harmonic transition-state theory on RPBE//rev-vdW-DF2 gives the reaction CCHCC* → CHCC* + C* on Ru(0001) a log10 k_fwd (s⁻¹) at 200 °C of 1.9, a log10 k_fwd (s⁻¹) at 300 °C of 3.8, a log10 k_fwd (s⁻¹) at 400 °C of 5.2 and a log10 of the reverse rate coefficient in s⁻¹ per surface site at 300 °C, for unit coverages of the reacting species of 3.0.
harmonic transition-state theory on optB88-vdW//rev-vdW-DF2 gives the reaction Si2* → 2 Si* on Co/Si-terminated CoSi(100) (remark: the same calculation in rev-vdW-DF2 missed its lab check on barriers; the saddle has no imaginary mode on a rigid slab) a log10 k_fwd (s⁻¹) at 200 °C of 9.8, a log10 k_fwd (s⁻¹) at 300 °C of 10.3, a log10 k_fwd (s⁻¹) at 400 °C of 10.7 and a log10 of the reverse rate coefficient in s⁻¹ per surface site at 300 °C, for unit coverages of the reacting species of 12.7.
harmonic transition-state theory on RPBE//rev-vdW-DF2 gives the reaction NH* → H* + N* on Si/Ti-terminated C54-TiSi2(131) (axes a < b < c) a log10 k_fwd (s⁻¹) at 200 °C of -3.5, a log10 k_fwd (s⁻¹) at 300 °C of -0.6, a log10 k_fwd (s⁻¹) at 400 °C of 1.5 and a log10 of the reverse rate coefficient in s⁻¹ per surface site at 300 °C, for unit coverages of the reacting species of 1.2.
harmonic transition-state theory on optB88-vdW//rev-vdW-DF2 gives the reaction CCHCH2CCCH2CHC* + O* → CCHCH2CCCHCHC* + OH* on Ir(211) (remark: the same calculation in rev-vdW-DF2 missed its lab check on barriers) a log₁₀(k1/s⁻¹), forward step, per site with θ = 1 for each adsorbed reactant, T = 200 °C of 2.2, a log₁₀(k1/s⁻¹), forward step, per site with θ = 1 for each adsorbed reactant, T = 300 °C of 4.1, a log₁₀(k1/s⁻¹), forward step, per site with θ = 1 for each adsorbed reactant, T = 400 °C of 5.5 and a log10 of the reverse rate coefficient in s⁻¹ per surface site at 300 °C, for unit coverages of the reacting species of 0.7.